First-principles data

rev-vdW-DF2 run on HCHO* → HCO* + H* on Mo(110) precovered with 10.7 O/nm², 1.12 nm² cell (remark: the layer has a lower arrangement that the search missed) finished: r(C···H) of the scissile bond in the transition structure = 1.55 Å, absolute value of the transition-state imaginary frequency, frozen slab = 852 cm-1, Q_ads^TS (Bader, net) = -0.81 e, ΔE_ZPE‡ for the forward reaction = -0.13 eV
ωB97M-V//ωB97X-D3(BJ) run on gaseous SiF3(hmds), name: (bis(trimethylsilyl)amino)trifluorosilane finished: N 2p character of the orbital vacated on vertical ionization = 52 %, C 2p character of the orbital vacated on vertical ionization = 33 %, RMS radius of the orbital vacated by vertical ionization = 2.1 Å
r²SCAN+rVV10 run on a-SiOₓ (x = 1.5, Si₄₄O₆₆ model), reaction Si-O + NH3 → Si-NH2 + H-O of one molecule with one Si-O bond, at one 1.63 Å bond picked for a low product, with the attacked Si bonded to 4 O, and the leaving O to 2 Si at an angle of 153° to the bond (remark: barely checked against measurements; the glass is a bond-switching model; probably about 0.2 eV too low, to judge by coupled cluster on molecules) finished: transition-state energy relative to the gas-phase molecule and pristine glass = 0.81 eV, ΔE‡ relative to the molecule's lowest minimum beside the bond = 1.21 eV
r²SCAN+rVV10 run on bare MgO(100), F atom (in C4F5; bonded to C, and to Mg of the surface; one of 2 alike) of reacted hexafluorobutadiene (split into C4F5 (on Mg and O) and F (on Mg)), coverage 0.71 per nm² (remark: other products may be lower) finished: F–C bond length = 1.42 Å, r(F_ads–Mg_surf) = 2.11 Å, vertical distance above the highest heavy atom of the adsorbate-free surface = 2.1 Å
r²SCAN on r²SCAN+rVV10 geometries run on 2H-WS2 (P63/mmc) with Sb on 2.08% of the S sites (7.7×10²⁰ cm⁻³), bulk layered crystal, periodic array of neutral dopants, at the undoped r2SCAN+rVV10 lattice, no spin-orbit coupling (remark: not checked against measurements) finished: hole Fermi energy E_v − E_F of the undoped host at equal hole density in the rigid-band approximation = 0.424 eV, Fermi-level DOS of the undoped crystal in the rigid-band approximation (RBA) at the same hole density p = 3.1e+21 per eV per cm³
r2SCAN run on LiTaO3 (R3c), LiNbO3-type structure, in biaxial tension in (0001), equal strains in the plane, free along its normal (remark: the structure may change to another form before the highest stress; past the first instability in r2SCAN) finished: change in volume when biaxially strained by 23% = 39.8 %, change in volume when biaxially strained by 23.5% = 40.4 %, change in volume when biaxially strained by 24% = 40.4 %
r²SCAN + T-matrix and Boltzmann transport run on zinc-blende GaSb, Fe atom occupying a Ga lattice site (Fe_{Ga}), charge -1, 4 unpaired electrons, no free-carrier scattering, 1e20 defects/cm³, 300 K, relaxation-time approximation (remark: this method missed its lab check on dopants that give free carriers; the defect's scattering is probably a little low; leaves out scattering by the defect's spin or reorientation) finished: frequency below which phonons carry 50% of the heat = 1.1 THz, phonon MFP at 50% thermal conductivity accumulation = 400 nm
RPBE//rev-vdW-DF2 run on Al(CH3)Cl2 adsorbed on Al/Cu-terminated η2-CuAl(001) (axes b < c < a) (remark: the same calculation in rev-vdW-DF2 missed its lab check) finished: binding energy to the surface (negative if bound) = -1.25 eV, formation energy referenced to solid Al and gas-phase CH₄, HCl and H₂ = -2.68 eV
B3LYP-D4/C-PCM run on solution-phase oxidation of the Si-Si linkage of SiH₃-SiH₃ (a molecular cluster representing silicon) by H₂O₂ in water, 4 further explicit waters, etchant at 1 mol/L, multistep oxidation (remark: this method missed its lab check) finished: Gibbs free energy at 25 °C of the upper point relative to the lower point (points taken from the ωB97M-V barrier) = 119.8 kJ/mol
r2SCAN run on barium-doped Hf₀.₅Zr₀.₅O₂, monoclinic P21/c polymorph, 6.25% cation-site substitution, 3.12% of O sites vacant as compensation, clamped to the polar phase's (111) plane at 0% biaxial strain, in its own lowest orientation, one quasi-random Hf15Zr15Ba2O62 cell (remark: not checked against measurements) finished: shortest lattice parameter of the pseudocubic cell = 5.147 Å, second-longest pseudocubic lattice parameter = 5.186 Å, longest edge of the pseudocubic cell = 5.467 Å
r²SCAN+rVV10 run on CuCl(110), ligand transfer Cl* + Hdmae → dmae* + HCl (dmae = 2-dimethylaminoethoxide), which hands dmae to a top Cu atom (originally bonded to 3 Cl), 1.60 nm² cell (remark: the saddle may be that of another motion; the whole slab distorted, so it may not be the real surface) finished: N-Cu separation at the saddle point (bond formed in the reaction) = 1.99 Å, H-Cl separation at the saddle point (bond formed in the reaction) = 1.30 Å, interatomic H-O distance in the activated complex (bond cleaved by the reaction) = 2.48 Å, length of the shortest of 3 scissile Cl-Cu bonds in the transition-state geometry = 2.36 Å, Cl–Cu separation at the saddle point (longest of 3 bonds broken in the reaction) = 4.52 Å, lower bound on the imaginary frequency of the transition state = 276 cm-1
r²SCAN+rVV10 run on hydroxylated In₂O₃(111) surface of the bixbyite phase, with 3.4 bridging OH per nm², reaction O-H* + SiH2Cl2 → O-SiH2Cl* + HCl (first ligand exchange), 1.78 nm² cell (remark: the saddle covers only part of the step) finished: outward dipole moment of the cell at the transition state relative to the unreacted surface = -1.02 e Å
r2SCAN run on amorphous GaZnO_x (Ga/Zn = 1/1), O atom (bonded to 1 Ga and 3 Zn; 3.23 Å from the defect) at an O vacancy holding one H (charge +1; as H on metal; the missing O was bonded to 1 Ga and 2 Zn; nearest metals Zn at 1.7 Å, Zn at 2.0 Å, Ga at 2.9 Å, Ga at 3.0 Å and Ga at 3.4 Å) (remark: not checked against measurements; a learned potential made the glass; without the cell's charged background, about 0.2 eV higher per unit of positive charge; with the core hole its sign may differ) finished: O 1s binding energy shift without final-state effects, relative to the O average in the defect-free film = 0.56 eV, O 1s binding energy shift without final-state effects, relative to the same atom in the absence of the defect = -0.04 eV
TASK run on interstitial H near the interface of amorphous Al2O3 on ZnO(11-20), 1.9 Å into the amorphous Al2O3 from interface 1, bonded to 1 O at charge +1, bonded to 1 Al at charge -1 (remark: one site in one model; shallow levels aren't counted) finished: defect charge q stable over the whole ZnO bandgap = 1 e
r2SCAN run on ScAl (No. 221), free-standing (111) slab, 0.49 nm thick,, 5 atomic layers, both faces Al-terminated, 300 K, current along [1-21] (remark: not checked against measurements; partly reconstructed from the ideal cut; magnetic here, unlike the bulk, perhaps spuriously; functionals differ widely on its moments) finished: ballistic conductance per unit width for a Fermi level shift of -0.2 eV = 2.30 G₀/nm, ballistic conductance per unit width for a Fermi level shift of -0.1 eV = 2.58 G₀/nm, ballistic conductance per unit width for a Fermi level shift of +0.1 eV = 2.96 G₀/nm, ballistic conductance per unit width for a Fermi level shift of +0.2 eV = 3.45 G₀/nm
rev-vdW-DF2 on r²SCAN+rVV10 geometries run on a-GeO₂, reaction Ge-O + HBr → Ge-Br + H-O of one molecule with one Ge-O bond, at one 1.75 Å bond picked as typical, with the attacked Ge bonded to 4 O, and the leaving O to 2 Ge at an angle of 135° to the bond (remark: not checked against measurements; a learned potential made the glass) finished: initial-state energy (molecule next to the bond) referenced to the free gas and the bare glass = -0.45 eV
r²SCAN+rVV10 run on shorted metal-ferroelectric-metal structure of Pca2_1 Hf₀.₅Zr₀.₅O₂(001) with W(110) as top and bottom electrodes, 8 cation planes thick, ordered alloy, bcc W strained to fit the film, abrupt single-domain model, polarization counted from cubic fluorite, with Ru in place of the metal of the electrode's first plane at its top interface, polarized toward the top interface, planes counted from the interface that the polarization points away from (remark: not checked against measurements; an electrode reconstructed) finished: local cation–anion polar displacement normal to the interface at cation plane 2 = 0.31 Å, local cation–anion polar displacement normal to the interface at cation plane 3 = 0.32 Å, local cation–anion polar displacement normal to the interface at cation plane 4 = 0.33 Å, local cation–anion polar displacement normal to the interface at cation plane 5 = 0.33 Å, local cation–anion polar displacement normal to the interface at cation plane 6 = 0.34 Å, local cation–anion polar displacement normal to the interface at cation plane 7 = 0.35 Å
DD-r²SCAN run on monoclinic HfO₂, H-vacancy pair (Hᵢ–V_{O}), on the O site with 3 Hf neighbours at a mean 2.08 Å, net spin 0 μB at charge +1 and 1 μB at charge 0 (remark: one charge is never the lowest (negative U); the host also self-traps holes; such values missed their lab check) finished: emission FWHM at 0 K for hole capture in charge state 0 = 0.52 eV
rev-vdW-DF2 run on elementary step H₂O₂* → OOH* + H* on Rh(111) precovered with 1.9 cyclopentadienyl groups per nm², 1.57 nm² cell (remark: this method missed its lab check on clean surfaces' barriers; a reactant or product has no intact minimum; the clean surface's value is doubtful; the clean surface's cell may differ in width; further bonds break past the saddle) finished: difference in gas-referenced transition-state energy between the covered and clean surfaces (covered − clean) = 0.03 eV
LAK on r²SCAN geometries run on amorphous InGaZnO_x (In/Ga/Zn molar ratio 3/1/2), O atom (bonded to 3 In and 1 Ga; 3.90 Å from the defect) at interstitial H (charge -1; as a hydroxyl; nearest metals Ga at 2.6 Å, In at 2.7 Å, In at 2.7 Å, Zn at 2.8 Å and Zn at 2.8 Å) (remark: such values missed their lab check; a learned potential made the glass; metals trap two of the electrons, and in HSE06 such forms are almost never as stable as charge +1; includes a lasting rearrangement of the glass; the sign means little, as η is near 1) finished: ¹⁷O C_Q = 0.85 MHz
r2SCAN run on ZrO₂, tetragonal, S.G. P42/nmc, cation sites 6.25% Y and 6.25% V, stress-free, one quasi-random Zr28Y2V2O64 cell (remark: not checked against measurements) finished: shortest lattice parameter of the pseudocubic cell = 5.101 Å, second-longest pseudocubic lattice parameter = 5.127 Å, longest edge of the pseudocubic cell = 5.224 Å
r²SCAN+rVV10 run on SiO₂(101) (α-cristobalite, 4.9 single silanols/nm²), loss peak (mostly the O-H stretch of weakly hydrogen-bonded OH bonded to Si; the higher in wavenumber of 2 such) in the infrared difference spectrum (after less before, reacting groups only, field normal to the surface, 20 cm-1 line width) of the step O-H* + Si(nPr)Cl3 → O-Si(nPr)Cl2* + HCl, 1.6 nm² cell (remark: not checked against measurements; the product may have lower forms) finished: equivalent single-line IR intensity of the bleach (peak-height basis, per cell) = 6.0 km/mol
rev-vdW-DF2//r²SCAN+rVV10 run on H-terminated Ge(110) (one H per surface Ge atom), etch step (*Ge)(*GeH)2Ge• + PF5(g) → (*Ge)(*GeH)2GeF + PF4(g) (the dangling bond taking F from PF5), 1.36 nm² cell (remark: r2SCAN+rVV10 missed its lab check on barriers; a state is metallic, and so sensitive to the k-mesh; semilocal DFT tends to lower or remove radicals' barriers) finished: intrinsic activation barrier (referenced to the adsorbed reactants) = 0.83 eV, overall E_a (max. rise from any state to a later one, incl. desorption) = 1.02 eV
rev-vdW-DF2 run on reaction Ru(cymene)(chd)* → Ru(cyclo[CH2CHCHCHCHCH])(cymene)* + H* on Ru(10-15) precovered with 11.8 H per nm², 1.69 nm² cell, chd: 1,3-cyclohexadiene, cymene: p-cymene (remark: this method missed its lab check on clean surfaces' barriers; no saddle, as the path falls straight to the products) finished: apparent barrier along the proposed path, referenced to the gas-phase reactant = -3.42 eV
HSE06 run on interstitial O near the interface of amorphous HfO2 on amorphous InGaZn4O7, 0.1 Å into the amorphous HfO2 from interface 2, bonded to 1 O at charge +2, bonded to 2 Hf + 1 In at charge -2 (remark: one site in one model; the defect moves or rebonds away from this site; not converged with the cell's size; its depth differs with its charge; this method missed its lab check) finished: U_eff (q = -1) = -1.69 eV
r²SCAN+rVV10 run on clean (0001)-oriented α-Al₂O₃ slab, reaction AlCl3(NMe3)* + NMe3(g) → AlCl3(NMe3)2* at a top Al atom (originally bonded to 3 O), 1.37 nm² cell (remark: not checked against measurements; a state may be metastable) finished: ligand-uptake reaction energy = -0.30 eV
r²SCAN+rVV10 run on HCl-adsorbed Si(100) (θ = 5.1 HCl/nm², clean starting surface: p(2×2), buckled dimers), removal of one surface atom as SiCl4(g), 1.18 nm² cell (remark: not checked against measurements; a rebuilt layer, which a real surface needn't reach; an upper bound) finished: energy required for removal at the least strongly held site found, any ligands being taken from the surface = 2.90 eV
r²SCAN on HSE06 geometries run on monoclinic Ga₂O₃, vacancy-Ti pair (V_{Ga}–Ti_{Ga}), charge +1, spin 1/2, on the Ga site with 4 O at a mean 1.84 Å and the Ga site with 4 O at a mean 1.84 Å, about C2 symmetry, nucleus: O with 4 Ga at 1.88 to 2.10 Å, 2.79 Å from the atom with the most spin, mean of 2 alike (remark: the ground state is unsure; may be spin-contaminated; in a test radical the isotropic part was over 25% off the all-electron value) finished: a_iso(¹⁷O) = -3.96 MHz, ¹⁷O anisotropic hfi parameter (A∥ − a)/2 = -5.19 MHz
B3LYP-D4/C-PCM run on aqueous cleavage of the Si-O bond of SiF3-OSO2OH (a cluster model of SiO2 in sulfuric acid) by water (helped by H3PO4), 3 further explicit waters, etchant at 1 mol/L, associative path (remark: this method missed its lab check; a lower path may exist) finished: Gibbs free energy at 25 °C of the upper point relative to the lower point (points taken from the ωB97M-V barrier) = 26.2 kJ/mol
rev-vdW-DF2 on r²SCAN+rVV10 geometries run on one N atom on free-standing graphene with a divacancy whose 4 rim atoms are replaced by O (remark: r2SCAN+rVV10 missed the one such barrier measured; bonds of the sheet break open; partly strain, at r2SCAN+rVV10's lattice constant) finished: activation barrier for migration from the landing site through the 2D layer = 1.85 eV, energy of the penetration transition state with respect to the isolated atom = -0.70 eV, energy at the through-sheet transition state with respect to half a N₂ molecule = 4.41 eV, energy relative to an adatom on the pristine sheet, at the transition state for passing through = 0.08 eV
r2SCAN run on sinoite (Si₂N₂O), diffusion of interstitial vanadium, path: the lowest for long-range travel along one line, charge +2 (remark: a rival form or path lies close; not checked against measurements) finished: ΔV_m (> 0 if the migration barrier rises under compression) = 8.3 Å3
HSE06 on r²SCAN geometries run on amorphous InGaZnO_x (In/Ga/Zn molar ratio 4/1/1), O atom (bonded to 4 In; 2.75 Å from the defect) at an O vacancy (charge 0; the missing O was bonded to 4 In; nearest metals In at 1.6 Å, In at 1.9 Å, In at 2.0 Å, In at 2.7 Å and In at 3.6 Å) (remark: such values missed their lab check; a learned potential made the glass) finished: ¹⁷O C_Q = -3.14 MHz